Task: estimate the LAK on r2SCAN geometries result for an H atom (nearest O at 0.996 and 2.70 Å; its O has Ga at 1.91 Å (which has 5 O), Ga at 2.02 Å (6 O), Ga at 2.33 Å (5 O)) at interstitial H (charge 0; as a hydroxyl; nearest metals Ga at 2.1 Å, Ga at 2.5 Å, Ga at 2.6 Å, Ga at 3.0 Å and Ga at 3.0 Å) in am-Ga2O3 (remark: not checked against measurements; a learned potential made the glass; it may ionize in a larger cell; this form is never the stable one in HSE06).
Answer: ¹H isotropic hyperfine coupling constant -8.3 MHz, smallest-magnitude principal value of the ¹H hyperfine tensor -31.3 MHz, ¹H A-tensor principal value (middle by absolute value) -35.0 MHz and principal ¹H hyperfine coupling constant of greatest magnitude 41.5 MHz

Q: What does ωB97M-V/C-PCM//B3LYP-D4 give for the aqueous cleavage of the Ga-O bond of Ga(OH)2(H2O)-OIn(OH)2(H2O) (a cluster model of an oxide of In, Ga, Zn or Sn, such as IGZO or ITO) by H2O2 (keeping its O-O bond) (1 M etchant, 3 more waters treated explicitly, bond from the metal to the incoming group forms first) (remark: this method missed its lab check; the change with temperature is unreliable; the metal has fewer neighbors than in many solids, so may react far more easily than its film; the metal may hold too few waters; ωB97M-V's barriers on metals are below measured ones; forms with a further bridge, which can be much lower, were left out)?
A: The lg(k/s⁻¹) per bond from Eyring theory at 80 °C and c(etchant) = 1 mol/L is 6.4.

Task: estimate the PBE0-D3(BJ) result for the gas-phase reaction Si(iPr)(NMe2)3 → Si(NMe2)3 + iPr.
Answer: initial-state Si-C bond length for the ligand that is lost 1.888 Å, sum of Wiberg-Mayer bond orders to the leaving ligand 0.81, compliance-based force constant of the bond that breaks 266 N/m, Bader fragment charge of the leaving ligand before dissociation -0.70 e and ΔE_elec for dissociation into unrelaxed fragments 396 kJ mol⁻¹

Task: estimate the harmonic transition-state theory on optB88-vdW//rev-vdW-DF2 result for CNH2_ads → CNH_ads + H_ads on silicon-terminated tetragonal MoSi2(112) (remark: the same calculation in rev-vdW-DF2 missed its lab check on barriers).
Answer: log10 k_fwd (s⁻¹) at 200 °C 1.7, log10 k_fwd (s⁻¹) at 300 °C 3.7, log10 k_fwd (s⁻¹) at 400 °C 5.1 and log10 of the site-normalized backward rate constant in s⁻¹ at unit coverages, 300 °C 2.0

Task: estimate the r2SCAN+rVV10 result for the band of the Hf-N stretch of NH2 bonded to Hf and N (mixed with the skeletal bend at NH bonded to Hf and N; one mode per cell) at the reacting site after the step O-HfCl3* + N2H4 → O-HfCl2(NHNH2)* + HCl (earlier: HfCl4 binds at O-H and loses Cl as HCl) on α-cristobalite SiO2(101) surface with 4.9 single silanol groups per nm² (computational cell 1.6 nm² in area) (remark: such values missed their lab check in r2SCAN+rVV10; the product may have lower forms; less sure, as it couples to atoms that were held).
Answer: vibrational frequency in the harmonic approximation 353 cm⁻¹ and harmonic frequency ω of the deuterated analog (D for H) 332 cm⁻¹

Task: estimate the optB88-vdW//rev-vdW-DF2 result for the dissociation of adsorbed CH3CHNHCH3 into adsorbed CH3CNHCH3 and H on Rh(111) (remark: the same calculation in rev-vdW-DF2 missed its lab check).
Answer: activation barrier relative to the adsorbed reactant 0.58 eV

Task: estimate the scalar-relativistic PBE0 result for a single gas-phase pair of neutral Si and P atoms (lowest potential curve found, separated-atom asymptote set to zero) (remark: not checked against measurements).
Answer: interatomic potential at 1.5 Å 2.809 eV, interatomic potential at 1.6 Å -0.207 eV and interatomic potential at 1.8 Å -3.031 eV

Q: What does HSE give for polar orthorhombic (Pca21) ZrO2 with La on 3.12% of the cation sites, Al on 3.12% of the cation sites and compensating vacancies on 1.56% of the O sites (stress-free, one quasi-random Zr30LaAlO63 cell, single domain, axis 1 the long one and 3 along the polarization as counted from fluorite) (remark: not checked against measurements)?
A: The C44 is 86 GPa, the C55 is 77 GPa and the C66 is 109 GPa.

Q: What does HSE06 on r2SCAN+rVV10 geometries give for polar orthorhombic (Pca21) HfO2 with La on 12.5% of the cation sites and F on 6.25% of the anion sites (stress-free, one quasi-random Hf28La4O60F4 cell, uniform polarization reversal with oxygen crossing the cation planes, through Pbcm)?
A: The calculated energy gap (at the transition state) is 5.50 eV.

Q: What does HSE06 on r2SCAN+rVV10 geometries give for Zn and Ti co-doped wurtzite AlN (25% and 25% of cation sites, respectively) (fully relaxed, one Al24Zn12Ti12N48 SQS, lowest unconstrained polarization switching pathway found for 48 f.u.)?
A: The calculated energy gap (at the transition state) is 2.28 eV.

Q: What does r2SCAN+rVV10 give for tetrakis(dimethylamido)hafnium adsorbed on amorphous MoO3 surface bearing 4.1 OH groups per square nanometer, a model of the native oxide on Mo metal (1.46 nm² of surface per supercell) (remark: an electron probably moves on adsorption; one patch of a glass that a learned potential made)?
A: The nearest-neighbour distance from the molecule's Hf to surface O is 2.19 Å, the maximum Hf-N bond strain in the molecule on adsorption is 6 % and the adsorbate net charge from Bader analysis is 0.98 e.

Q: What does r2SCAN on HSE06 geometries give for an Al substitutional on Si (Al_Si) in sinoite (disilicon dinitride oxide) (charge +1, spin 1, about C1 symmetry, nucleus: Si with 1 O at 1.60 Å and 3 N at 1.70 to 1.77 Å, 1.77 Å from the atom with the most spin, mean of 2 alike)?
A: The Voronoi spin population of the atom is -0.007 electrons.

Q: What does DLPNO-CCSD(T)/CBS//B3LYP-D4 plus ωB97M-V/SMD solvation with no outer waters give for the aqueous equilibrium [Si(OH)4] + C4H6O6 ⇌ [Si(C4H5O6)(OH)3] + H2O (ligand, in any protonation state: L-tartrate) (remark: not checked against measurements, and ωB97M-V/SMD's mean absolute error on binding constants is 8.1 log units)?
A: The common logarithm of the reaction equilibrium constant at 25 °C is -1.7.

Task: estimate the RPBE on rescaled r2SCAN geometries result for an unsupported nanowire of diameter 0.98 nm with its axis along [110], made of IrAl (space group Pm-3m) (24 atoms per unit cell, composition Al12Ir12) (remark: not checked against measurements).
Answer: energy ΔE above the bulk crystalline phase (T = 0 K) 0.795 eV/atom and excess energy per unit nominal surface area at 0 K 2.28 J/m2

Q: What does PBEsol on rescaled r2SCAN geometries give for a free-standing 0.38 nm thick (110) film of NiSi2 (space group Fm-3m) (2 atomic layers, 300 K, current along [001]) (remark: not checked against measurements)?
A: The ballistic electrical conductance per unit width with a rigid -0.2 eV shift of the Fermi level is 3.11 G₀/nm, the ballistic electrical conductance per unit width with a rigid -0.1 eV shift of the Fermi level is 3.06 G₀/nm, the ballistic electrical conductance per unit width with a rigid +0.1 eV shift of the Fermi level is 4.17 G₀/nm and the ballistic electrical conductance per unit width with a rigid +0.2 eV shift of the Fermi level is 4.74 G₀/nm.

Q: What does transition-state theory on r2SCAN+rVV10 give for the reaction Si-H + HCl → Si-Cl + H2 of one molecule with one Si-H bond in hydrogenated amorphous silicon-carbon alloy (a-SiC:H) with 42 at.% H (model composition Si40C44H60) (one bond (1.48 Å) selected as representative, nearest neighbors of the attacked Si: H 1.48 Å, C 1.85 Å, C 1.87 Å, C 1.89 Å, leaving H bonded to 1 Si) (remark: not checked against measurements; the glass is a bond-switching model; may be several orders of magnitude too high; no tunnelling or back reaction)?
A: The base-10 logarithm of the unimolecular rate constant in s⁻¹ for reaction of the pre-reactive complex at 25 °C is -15.3 and the log10 per-bond rate (s⁻¹, equilibrated with 1 bar of gas, 25 °C) is -24.1.

Task: estimate the r2SCAN+rVV10 result for Hf0.5Zr0.5O2:Ce (Pca2₁, Ce on 18.8% of cation sites) (σ = 0, single SQS configuration, Hf13Zr13Ce6O64).
Answer: average low-frequency dielectric constant at constant strain 27.5, long-axis (a) static dielectric constant, strain-clamped 23.0, ε22^S (static) 27.8 and εcc(0) at fixed strain, c being the polar axis 31.6

Q: What does r2SCAN with HSE06 band edges give for Mg in an interstitial position (Mg_i) in rhombohedral yttrium oxyfluoride (each chemical potential set to the energy per atom of the pure element) (remark: a lower state may be missing; not checked against measurements)?
A: The ΔHf (EF = E_VBM + Eg/2) is 0.39 eV and the q minimizing the formation energy E_f(q) at EF = Eg/2 above the VBM is 2 e.

Task: estimate the r²SCAN result for an O atom (bonded to 2 In, 1 Ga and 1 Zn; 2.01 Å from the defect) at interstitial H (charge +1; as a hydroxyl; nearest metals Zn at 2.2 Å, In at 2.5 Å, In at 2.6 Å, Ga at 2.6 Å and In at 2.7 Å) in am-InGaZnO4 (remark: such values missed their lab check; a learned potential made the glass).
Answer: NQCC C_Q for ¹⁷O 4.36 MHz and quadrupole asymmetry parameter η 0.40

Q: What does r2SCAN+rVV10 give for TiO2 in its rutile form ((100) film strained 50% of the way to the lattice of SnO2, space group Pnn2) (remark: not checked against measurements)?
A: The mean bond distance around Ti is 1.954 Å, the minimum bond length around Ti is 1.874 Å, the effective coordination number of Ti is 5.5, the largest titanium shift from the ideal position is 0.16 Å and the largest oxygen shift from the ideal position is 0.05 Å.

Task: estimate the HISS result for H_i near the interfaces of the ZrO2/SiO2/Si(001) stack (1.0 Å into the Si from interface 1, the upper (001) face of Si against SiO2, bonded to 2 Si at charge +1, bonded to 1 Zr at charge -1) (remark: one site in one model; a metastable level in HSE06; a lower state of another sort isn't counted; the same calculation in HSE06 missed its lab check).
Answer: Fermi energy relative to the Si VBM at which charge states +1 and 0 are equally stable 1.35 eV

Task: estimate the transition-state theory on r2SCAN+rVV10 result for the reaction O-H* + MoO2Br2 → O-MoOBr2(OH)* on TiN(111) ending in a complete oxygen layer at the would-be nitrogen sites, with every third O atom bonded to H (0.93 nm² slab cell, gas phase at 10 Pa) (remark: this method missed its lab check on sticking probabilities; crowded by its periodic images; the adsorbed molecule is an ion).
Answer: log10 of the forward rate per site in s⁻¹ at 250 °C, ignoring the reverse reaction 4.1

Task: estimate the PW6B95-D3(BJ)//ωB97X-D3(BJ) result for the product complex of the vapor-phase ligand redistribution Ga(CH3)3 + SiH2Cl2 → Ga(CH3)2Cl + SiH2ClCH3 (S = 0) (remark: not checked against measurements).
Answer: ΔH(298 K) relative to separated reactants -95.5 kJ mol⁻¹

Task: estimate the r2SCAN-D4//ωB97X-D3(BJ) result for the polar dissociation of an isolated CF3 molecule to CF2⁺ and F⁻ by electron impact (remark: not checked against measurements).
Answer: reaction threshold energy from thermochemistry at 0 K 11.71 eV

Q: What does ωB97X-D3(BJ) give for gaseous Ir(OH)3⁺ (doublet, cation of: trihydroxoiridium)?
A: The stockholder (Hirshfeld) charge on Ir is 0.79 e, the Hirshfeld charge of the least positive hydroxo (OH) ligand is 0.06 e, the most positive Hirshfeld fragment charge of a hydroxo (OH) ligand is 0.08 e, the Hirshfeld spin population ρ_spin(Ir) is 0.85, the minimum Hirshfeld spin population on an OH ligand is 0.03 and the highest hydroxo-ligand spin population (Hirshfeld) is 0.10.

Q: What does HSE give for Cl on N's site in ScAl7N8 (space group Cm) (an ordered alloy, on the 2a site with 4 Al neighbours at a mean 1.94 Å) (remark: not converged with the cell's size; the host's gap may be too narrow)?
A: The transition level ε(0/-) measured from the VBM is 5.23 eV and the transition level ε(0/-) measured down from the CBM is 0.15 eV.

Q: What does HSE06 on r2SCAN geometries give for an O vacancy (charge +1; the missing O was bonded to 2 Ga and 1 Zn; nearest metals Ga at 1.9 Å, Ga at 2.0 Å, Zn at 2.5 Å, Ga at 3.0 Å and Ga at 3.2 Å) in amorphous gallium-zinc oxide (5:1 Ga:Zn) (remark: not checked against measurements; a learned potential made the glass; this form is never the stable one in HSE06)?
A: The In, Ga and H hyperfine-induced ESR width (SD of the full spectrum about its centre) is 82.2 mT, the square root of the second central moment of the full EPR spectrum due to In, Ga and H hyperfine interactions without the nucleus contributing most is 15.6 mT and the normalized participation ratio of the spin density (~170-atom cell) is 0.035.

Q: What does rev-vdW-DF2 give for a single W adatom on clean InP(110) (remark: the same calculation in r2SCAN+rVV10 missed its lab check on barriers; the adatom is metastable, as it's lower once it enters or rearranges the surface; it may sink or react before it hops; it lies within the top layers, so is no ordinary adatom; assumes that the spin changes freely along the path)?
A: The lowest hopping diffusion barrier is 1.633 eV.

Task: estimate the LAK on r2SCAN geometries result for an O atom (neighbours Zn at 2.06 Å (which has 4 O), In at 2.09 Å (4 O), In at 2.12 Å (5 O); 2.04 Å from the defect) at an O vacancy (charge +2; the missing O was bonded to 4 In; nearest metals In at 1.8 Å, In at 2.2 Å, In at 2.2 Å, In at 2.8 Å and In at 3.6 Å) in amorphous InGaZnO_x (In/Ga/Zn molar ratio 5/1/6) (remark: such values missed their lab check; a learned potential made the glass; includes a lasting rearrangement of the glass).
Answer: NQCC C_Q for ¹⁷O 5.20 MHz and quadrupole asymmetry parameter η 0.39

Task: estimate the r²SCAN result for Mo substituting for Ti at the (011) twin boundary in C54 TiSi2 (one solute atom per 1.13 nm², with a the shortest axis and c the longest) (remark: not checked against measurements).
Answer: segregation energy at the most stable site, relative to a substitutional site in bulk TiSi2 (negative = favorable segregation) 0.06 eV

Q: What does r2SCAN-D4//ωB97X-D3(BJ) give for the gas-phase ion-pair formation e⁻ + MoO2(OiPr) → MoO(OiPr)⁺ + O⁻ + e⁻ (remark: not checked against measurements)?
A: The reaction threshold energy from thermochemistry at 0 K is 12.63 eV.

Q: What does ωB97M-V//ωB97X-D3(BJ) give for ZrCl3(OCH2CF3)⁺(g) dissociating from its rearranged geometry to ZrCl2(OCH2CF3)(g) and Cl⁺(g) (remark: not checked against measurements)?
A: The reaction energy for dissociation at 0 K is 7.35 eV.